Computed values

Calculations on Ni2In-type calcium hydride (initial space group Cmcm) with r²SCAN yield an absorption edge at α = 10 μm⁻¹ of 2.988 eV, a reflectance at 589 nm of 16.16 %, an index of refraction n for 589 nm light of 2.345, a k (589 nm) of 0.000, an index of refraction n for 193 nm light of 1.251 and a k (193 nm) of 1.795. With r²SCAN+rVV10, we obtain for Bi3GaS3Te3 (Pm) (+2.4% biaxial strain in the (001) plane, other dimensions held) an absorption edge at α = 10 μm⁻¹ of 1.824 eV, a reflectance at 589 nm of 46.18 %, an index of refraction n for 589 nm light of 4.958, a k (589 nm) of 1.162, an index of refraction n for 193 nm light of 0.963 and a k (193 nm) of 1.495. Calculations on ordered Ba0.5Ca0.5Al2Se2Te2 (C222, orthorhombic) with AM05 yield an absorption edge at α = 10 μm⁻¹ of 2.915 eV, a reflectance at 589 nm of 24.62 %, an index of refraction n for 589 nm light of 2.970, a k (589 nm) of 0.000, an index of refraction n for 193 nm light of 1.521 and a k (193 nm) of 2.109. With PBEsol, we obtain for Li3AsO4 (P-43n) (+3% biaxial strain in the (001) plane, other dimensions held) an absorption edge at α = 10 μm⁻¹ of 4.618 eV, a reflectance at 589 nm of 8.766 %, an index of refraction n for 589 nm light of 1.841, a k (589 nm) of 0.000, an index of refraction n for 193 nm light of 1.871 and a k (193 nm) of 0.790. With r²SCAN, we obtain for InScB2N4 (P3m1) (on the lattice of InAlB2N4) an absorption edge at α = 10 μm⁻¹ of 3.331 eV, a reflectance at 589 nm of 20.90 %, an index of refraction n for 589 nm light of 2.678, a k (589 nm) of 0.122, an index of refraction n for 193 nm light of 2.471 and a k (193 nm) of 1.092. Experimentally, Al2SiO5 (andalusite, Pnnm) at ambient pressure has a refractive index of 1.64 (approximate average index). With r²SCAN, we obtain for andalusite (Al2SiO5) (at a pressure of 16 GPa) an absorption edge at α = 10 μm⁻¹ of 8.639 eV, a reflectance at 589 nm of 5.692 %, an index of refraction n for 589 nm light of 1.627, a k (589 nm) of 0.000, an index of refraction n for 193 nm light of 1.782 and a k (193 nm) of 0.016. Calculations on In2B2Al3As7 (R3m, rhombohedral) (under biaxial strain of -3% in the (0001) plane) with MVS yield an absorption edge at α = 10 μm⁻¹ of 2.819 eV, a reflectance at 589 nm of 28.24 %, an index of refraction n for 589 nm light of 3.259, a k (589 nm) of 0.171, an index of refraction n for 193 nm light of 1.815 and a k (193 nm) of 2.896. Calculations on Lu2NbVO8 (C2, monoclinic) (at a pressure of 4.5 GPa) with HSE06 yield an absorption edge at α = 10 μm⁻¹ of 4.525 eV, a reflectance at 589 nm of 15.96 %, an index of refraction n for 589 nm light of 2.331, a k (589 nm) of 0.000, an index of refraction n for 193 nm light of 2.818 and a k (193 nm) of 1.071.